Computed values

Ir on BAs(001) / r2SCAN / interfacial energy: 1.33 J/m2